Calculated properties

- a free-standing (201) film of 8 cation layers cut from antipolar orthorhombic (Pbca) HfO2, indexed on a 10.0 × 5.2 × 5.0 Å cell, with 3 H2O taken up on each face per 74 Å² cell: r2SCAN+rVV10 (remark: not checked against measurements; sensitive to the arrangement of H) interlayer spacing between cation layers 7 and 8 (numbered from the surface with the higher vacuum level) 1.661 Å